Computed values

* Sc5PtAu4 intermetallic (P4/mmm), (101) surface, 13.2 Å thin film: SG4 work function φ 3.47 eV
* IrPt intermetallic (P4/nmm), (100) surface, 9.6 Å thin film: vdW-DF3-opt2 work function φ 5.35 eV